Within DFT (LDA), orthorhombic AlHg2CsTe4 in I222 (remark: doubtful: it includes the strain energy of another functional's geometry) is found to have an E_form of -0.39 eV per atom.
monoclinic AuAg7 in C2/m was studied in r2SCAN+rVV10, where its E_form equals -0.03 eV per atom.
BaCo2Sn2 in I4/mmm was studied in DFT-PBEsol, where its E_form equals -0.21 eV per atom.
Within MACE-MPA-0 (machine-learned potential), IrAgCu2 in P2/m is found to have an E_form of 0.23 eV per atom.
Within DFT-HSE06, rhombohedral InPd6 in R-3 is found to have an E_form of -0.25 eV per atom.
monoclinic Ba2Cu2PBiO in Cm was studied in DFT (LDA) (remark: doubtful: it includes the strain energy of another functional's geometry), where its E_form equals -1.01 eV per atom.
monoclinic NiPd2CoSi4 in Pm was studied in AM05 (remark: doubtful: it includes the strain energy of another functional's geometry), where its E_form equals -0.58 eV per atom.
Within DFT (LDA), AuGe4 in P3121 (remark: doubtful: it includes the strain energy of another functional's geometry) is found to have an E_form of 0.17 eV per atom.
tetragonal RuFe2Cr in I4/mmm was studied in RPA@PBEsol (remark: doubtful: it includes the strain energy of another functional's geometry), where its E_form equals 0.14 eV per atom.
monoclinic VTa2ZrS8 in P2/m was studied in r2SCAN+rVV10 (remark: doubtful: it includes the strain energy of another functional's geometry), where its E_form equals -1.38 eV per atom.
hexagonal NiVSi in P6_3/mmc was studied in AM05, where its E_form equals -0.59 eV per atom.
Within DFT-PBEsol, orthorhombic Sn5C2Si3 in Imm2 is found to have an E_form of 0.78 eV per atom.